Simulation summary

aqueous [CoF2(H2O)4] (octahedral, quartet) was studied in ωB97M-V/SMD//B3LYP-D4 with no outer waters, where its intrinsic atomic orbital charge on Co equals 1.44 e, its mean intrinsic atomic orbital charge per F ligand equals -0.85 e, its mean intrinsic atomic orbital charge per water ligand equals 0.07 e, its intrinsic atomic orbital charge on the most positive H equals 0.426 e and its spin population on Co equals 2.80.